With HISS, we obtain for near-interfacial V_O defect with one H atom added, a-HfO2 on a-InGaZnO4 (at a depth of 6.3 Å in amorphous InGaZnO4 from interface 1) (remark: one site in one model; a metastable level in HSE06; the passivant doesn't stay bonded at the defect; includes a wider rearrangement of the stack; its depth differs with its charge; the same calculation in HSE06 missed its lab check) a (+2/+1) charge transition level above the VBM of amorphous InGaZnO4 of 2.24 eV.

Calculations on N on O's site near the interface of amorphous Al2O3 on amorphous InGaZnO4 (0.6 Å into the amorphous InGaZnO4 from interface 2, at a site bonded to 1 Al + 1 Ga + 1 In) with r2SCAN (remark: one site in one model; the glass itself may hold the carrier; includes a wider rearrangement of the stack; not converged with the cell's size; an unsure charge correction; its depth differs with its charge; the same calculation in HSE06 missed its lab check) yield a (+5/+1) charge transition level above the VBM of amorphous InGaZnO4 of 0.81 eV.

With r2SCAN, we obtain for carbon on the oxygen site with added hydrogen near the interface of a-SiO2 on a-InGaZnO4 (at a depth of 1.7 Å in amorphous InGaZnO4 from interface 1) (remark: one site in one model; one charge is only metastable; the passivant doesn't stay bonded at the defect; includes a wider rearrangement of the stack; the same calculation in HSE06 missed its lab check) a (+3/+2) charge transition level above the VBM of amorphous InGaZnO4 of 2.19 eV.